Computed values

Formula; Space group; Case; Theory; Remark; Result
monoclinic HfO2; P21/c; O self-interstitial paired with the H interstitial, total magnetic moment 0 μB for q = +1 and 1 μB for q = 0, metastable configuration at q = 0; DD-r2SCAN; "a lower electronic state was found; one charge is never the lowest (negative U); the host also self-traps holes; from an extrapolated curve; such barriers missed their lab check, and real ones can be far lower"; Marcus barrier for hole capture in charge state 0 0.02 eV
α-quartz SiO2; P3221; H interstitial paired with S at the O position, total magnetic moment 0 μB for q = +1 and 1 μB for q = 0, metastable configuration at q = 0; HSE; "one charge is never the lowest (negative U); other motions may carry the capture; one vibration describes it poorly; from an extrapolated curve; such barriers missed their lab check, and real ones can be far lower"; Marcus barrier for hole capture in charge state 0 0.49 eV
tetragonal SrTiO3; -; Ag at the Ti position, μ_tot(q = +1) = 0 μB, μ_tot(q = 0) = 1 μB; HSE; "the same atoms are lower as another defect; one charge is never the lowest (negative U); the carrier changes its orbital on the way; depends on the cell's size; may include a distortion of the host itself; such barriers missed their lab check, and real ones can be far lower"; "nonradiative electron capture barrier in the Marcus approximation, charge state +1 before capture 0.41 eV; classical hole-capture energy barrier from the crossing of the configuration-coordinate curves, initial charge 0 0.00 eV; Marcus barrier for hole capture in charge state 0 0.00 eV"
diamond-cubic Ge; -; N at a substitutional site paired with C at a substitutional site, total magnetic moment 0 μB for q = -1 and 1 μB for q = -2, metastable configuration at q = -1; r²SCAN; "it has rearranged away from the named sites; one charge is never the lowest (negative U); depends on the cell's size; other motions may carry the capture; such barriers missed their lab check, and real ones can be far lower"; Marcus barrier for hole capture in charge state -2 0.50 eV
zinc blende GaAs; F-43m; H interstitial paired with the Ga vacancy, μ_tot(q = -1) = 1 μB, μ_tot(q = -2) = 0 μB; HISS; "the carrier changes its orbital on the way; such barriers missed their lab check, and real ones can be far lower"; "nonradiative electron capture barrier in the Marcus approximation, charge state -1 before capture 0.47 eV; Marcus barrier for hole capture in charge state -2 0.10 eV"
alpha-GaN; -; Be interstitial paired with Li at the Ga position, μ_tot(q = +1) = 1 μB, μ_tot(q = 0) = 0 μB; HSE; "it has rearranged away from the named sites; the same atoms are lower as another defect; from an extrapolated curve; such barriers missed their lab check, and real ones can be far lower"; "nonradiative electron capture barrier in the Marcus approximation, charge state +1 before capture 2.31 eV; Marcus barrier for hole capture in charge state 0 0.06 eV"
β-Si3N4; -; Ta interstitial, μ_tot(q = +2) = 3 μB, μ_tot(q = +1) = 2 μB; r²SCAN; such barriers missed their lab check, and real ones can be far lower; "nonradiative electron capture barrier in the Marcus approximation, charge state +2 before capture 1.42 eV; classical hole-capture energy barrier from the crossing of the configuration-coordinate curves, initial charge +1 1.09 eV; Marcus barrier for hole capture in charge state +1 1.37 eV"
4H-SiC; -; Si vacancy paired with Ti at the Si position, at the h site of Si and the k site of Si, spin moment 2 μB in charge state -2 and 1 μB in charge state -3; HISS; such barriers missed their lab check, and real ones can be far lower; nonradiative electron capture barrier in the Marcus approximation, charge state -2 before capture 0.02 eV
c-Si; -; Te at a substitutional site paired with Ge at a substitutional site, μ_tot(q = +1) = 1 μB, μ_tot(q = 0) = 0 μB; DD-r2SCAN; "depends on the cell's size; such barriers missed their lab check, and real ones can be far lower"; nonradiative electron capture barrier in the Marcus approximation, charge state +1 before capture 0.39 eV
α-Al2O3; R-3c; Te on O's site, net spin 0 μB at charge +4 and 1 μB at charge +3; DD-r2SCAN; "it has rearranged away from the named sites; one charge is never the lowest (negative U); an unsure charge correction; such barriers missed their lab check, and real ones can be far lower"; "nonradiative electron capture barrier in the Marcus approximation, charge state +4 before capture 2.43 eV; classical hole-capture energy barrier from the crossing of the configuration-coordinate curves, initial charge +3 1.40 eV; Marcus barrier for hole capture in charge state +3 1.11 eV"
zinc blende InP; -; Ag at the In position, μ_tot(q = 0) = 2 μB, μ_tot(q = -1) = 1 μB; r²SCAN; such barriers missed their lab check, and real ones can be far lower; "nonradiative electron capture barrier in the Marcus approximation, charge state 0 before capture 1.54 eV; Marcus barrier for hole capture in charge state -1 0.10 eV"
β-Ga2O3; C2/m; Ca on Ga's site next to a vacancy of Ga, on the Ga site with 4 O neighbours at a mean 1.84 Å and the Ga site with 6 O neighbours at a mean 2.00 Å, net spin 2 μB at charge +2 and 1 μB at charge +1, in a metastable form at charge +2 and +1; HISS; "one charge is never the lowest (negative U); the same atoms are lower as another defect; may be a broken-symmetry spin state; the carrier's state changes on the way, so the curve is extrapolated; the carrier changes its orbital on the way; such barriers missed their lab check, and real ones can be far lower"; nonradiative electron capture barrier in the Marcus approximation, charge state +2 before capture 2.26 eV